According to r2SCAN, nickel in an interstitial position (Ni(i)) in tetragonal magnesium fluoride (remark: a lower state may be missing) has a Ni site-projected magnetic moment inside the PAW augmentation sphere, defect charge +1 of 0.95 Bohr magnetons and a Ni site-projected magnetic moment inside the PAW augmentation sphere, defect charge -1 of 0.80 Bohr magnetons.